DFT results

Within LDA+SOC, trigonal NaLiTa2S4 in P-3m1 (biaxially strained by -1% in the (0001) plane) is found to have an energy relative to the unstrained cell of 2.379 meV/atom and a mean in-plane stress, positive in tension of -2.444 GPa. Within SevenNet-0 (machine-learned potential), cubic BaSrZnMoO6 in F-43m is found to have a volume of 13 Å³/atom. rhombohedral Ba3Lu4O9 in R32 was studied in GGA-PBEsol, where its elastic Debye temperature equals 345.4 K. Within AM05, tetragonal Ca2Zn3S4Se in I-4m2 is found to have a calculated smallest direct gap of 2.100 eV. Within DFT-LDA, orthorhombic PbSnSeTe in Amm2 (biaxially strained by +1% in the (010) plane) is found to have a calculated band gap of 0.0 eV. Within DFT-LDA, orthorhombic Ta2NbIr in Ama2 is found to have a calculated band gap of 0.0 eV. Within r2SCAN+rVV10, trigonal VWS3Se in P3m1 (same cell size and shape as TaWS3Se) is found to have a density of states within about 0.2 eV of the Fermi level of 0.166 states/eV per atom, a spin polarisation near the Fermi level of -50.00 % and a largest spin moment on one atom of 1.054 μB. Within r²SCAN, orthorhombic CdVO3 in Cmcm (remark: without LO-TO splitting) is found to have a highest zone-center phonon frequency of 959 cm-1. monoclinic Zn3Pt6CoNi2 in C2/m was studied in PBEsol+SOC, where its calculated band gap equals 0.0 eV. BeHg4S4Te in R3m was studied in HSE, where its volume equals 25 Å³/atom. Mg2YCo2 in I4/mmm was studied in GGA-PBEsol, where its density of states within about 0.2 eV of the Fermi level equals 1.072 states/eV per atom, its spin polarisation near the Fermi level equals -48.59 % and its largest spin moment on one atom equals 0.285 μB. trigonal LiHfSe2 in P-3m1 was studied in rev-vdW-DF2, where its volume equals 20 Å³/atom. hexagonal La2ZnNiSb2 in P-6m2 was studied in GGA-PBEsol, where its formation energy equals -0.8 eV/atom. Within r²SCAN, cubic RuRh3 in Pm-3m is found to have a density of states within about 0.4 eV of the Fermi level of 1.225 states/eV per atom, a shear modulus (Hill average) of 180.7 GPa, a Young's modulus (Hill average) of 450.8 GPa, a highest zone-centre vibration of the computed cell of 219.2 cm⁻¹, an energy of mixing from Rh and Ru in the Fm-3m structure of 9.833 meV/atom and a Poisson's ratio (Hill average) of 0.247. Ba3La4O9 in R3 was studied in BEEF-vdW, where its volume equals 20 Å³/atom. Within r²SCAN, tetragonal ZnIn2SnN4 in I-4 (sheared by +4.5% between the [100] and [001] axes) is found to have a lowest optical phonon at the zone centre (negative if imaginary) of 127.9 cm⁻¹. cubic Ba2AuBi in Fm-3m was studied in r²SCAN, where its formation energy equals -1.0 eV/atom. Within r²SCAN, orthorhombic ZrSc2Pt3Pd3In3 in Imm2 is found to have a density of states within about 0.4 eV of the Fermi level of 0.486 states/eV per atom. Rh3In2S2 shandite was studied in r²SCAN, where its formation energy equals -0.6 eV/atom. Within vdW-DF2, Heusler ZrAu2In in Fm-3m (remark: doubtful) is found to have a mean Fermi velocity of 6.025 10⁵ m/s. monoclinic Cu2Au2Ag in C2/c (+1.5% biaxial strain in (001), no Poisson relaxation) was studied in HSE, where its density of states within about 0.2 eV of the Fermi level equals 0.233 states/eV per atom, its energy relative to the unstrained cell equals 5.647 meV/atom and its mean in-plane stress, positive in tension equals 3.677 GPa. trigonal CoCu2In2 in P3m1 (at p = 4 GPa) was studied in BLYP, where its volume equals 17 Å³/atom. Within r2SCAN+D3(BJ), trigonal Zr2SnS2Se4 in P3m1 is found to have a calculated smallest direct gap of 1.344 eV. TaVNbRu in Imma was studied in DFT-LDA (remark: doubtful: it includes the strain energy of another functional's geometry), where its formation energy equals -0.2 eV/atom. tetragonal RbInS2 in I-4m2 (same cell size and shape as KInS2) was studied in HSE, where its calculated band gap equals 2.9 eV. Within r²SCAN, orthorhombic K3AgCl4 in Cmmm is found to have a mean electron effective mass of 0.46 m_e. Within SevenNet-l3i5 (machine-learned potential), tetragonal HfPtCu2 in P4/mmm is found to have a formation energy of -0.4 eV/atom. monoclinic Ba2AuIn3 in Cm was studied in HSE (remark: without LO-TO splitting), where its highest zone-center phonon frequency equals 140 cm-1. LaLuS3 in Cmcm was studied in GGA-PBEsol, where its lowest optical phonon at the zone centre (negative if imaginary) equals 53.76 cm⁻¹. Within PET-OMAD-S (machine-learned potential), monoclinic Ti3WAl4 in C2/m is found to have a bulk modulus of 131 GPa. trigonal RbLiPtF6 in P312 was studied in SOGGA, where its volume equals 16 Å³/atom. TiRuCu in I4mm was studied in GGA-PBEsol (remark: without LO-TO splitting), where its highest zone-center phonon frequency equals 283 cm-1.